Simulation summary

Q: What does HSE06 give for cubic Cs2KAlCl6 (Fm-3m)?
A: The calculated band-gap energy is 6.04 eV.

Task: estimate the LDA result for cubic RbKNaAs (F-43m) (fixed RbKNaSb cell).
Answer: calculated band-gap energy 0.23 eV

Task: estimate the PBEsol result for MgPb4Se5 (C2/m).
Answer: calculated band-gap energy 0.43 eV

Task: estimate the EV93 result for rhombohedral CaLa2SnO6 (R3).
Answer: calculated band-gap energy 4.37 eV

Task: estimate the HSE06 result for rhombohedral MgAl2SnO6 (R3) ((0001) plane strained biaxially by +1.5%, remaining dimensions unchanged).
Answer: calculated band-gap energy 4.90 eV

Task: estimate the PBEsol result for monoclinic BaSrMgB2S6 (Cm) (ε_biax = -2% in the (100) plane).
Answer: calculated band-gap energy 1.40 eV

Task: estimate the HLE17 result for Ca2AlSbO6 (C2/m).
Answer: calculated band-gap energy 3.37 eV

Q: What does evGW0@r2SCAN give for MgZn3S2Se2 (R3m) (+0.5% uniaxial strain along [0001])?
A: The calculated band-gap energy is 3.07 eV.